Simulation summary

r²SCAN + SOC gives Ca1 F3 H1 (space group Cmce) an Eg (r2SCAN+SOC) of 8.48 eV.